Computed values

| formula | space group | system | theory | remark | result |
|---|---|---|---|---|---|
| polar orthorhombic hafnia | Pca21, #29 | Y_Hf-Sr_Hf complex, charge 0, spin 1/2, about C1 symmetry, nucleus: O with 2 Hf at 2.10 to 2.12 Å, 1 O at 2.33 Å and 1 Sr at 2.47 Å, with the most spin | r2SCAN on HSE06 geometries | a lower, rearranged state exists; the electron may be partly the host's own; in a test radical the isotropic part was over 25% off the all-electron value | isotropic ¹⁷O hyperfine coupling a -84.4 MHz; axial ¹⁷O hyperfine coupling b (A∥ = a + 2b) -98.5 MHz |
| θ-aluminum oxide | - | N_O-Mg_Al complex, charge +1, spin 1/2, on the O site with 3 Al at a mean 1.83 Å and the Al site with 6 O at a mean 1.93 Å, about C1 symmetry, nucleus: O with 3 Al at 1.78 to 2.02 Å and 1 Mg at 2.02 Å, 3.08 Å from the atom with the most spin | PBEsol on HSE06 geometries | - | isotropic ¹⁷O hyperfine coupling a -2.45 MHz; axial ¹⁷O hyperfine coupling b (A∥ = a + 2b) -2.39 MHz; quadrupole coupling eQVzz/h of ¹⁷O 2.31 MHz; net spin on the atom (in its Voronoi cell) 0.014 electrons |
| monoclinic zirconium dioxide | P21/c, #14 | Rh_Zr center, charge +2, spin 3/2, about C1 symmetry, nucleus: O with 1 Rh at 1.91 Å and 2 Zr at 2.11 to 2.19 Å, 1.91 Å from the atom with the most spin, mean of 2 alike | HSE06 | a lower, rearranged state exists | isotropic ¹⁷O hyperfine coupling a -3.76 MHz; axial ¹⁷O hyperfine coupling b (A∥ = a + 2b) -6.80 MHz; quadrupole coupling eQVzz/h of ¹⁷O -6.48 MHz; field-gradient asymmetry η 0.21; net spin on the atom (in its Voronoi cell) 0.103 electrons; net s spin on the atom (in its PAW sphere) 0.002 electrons |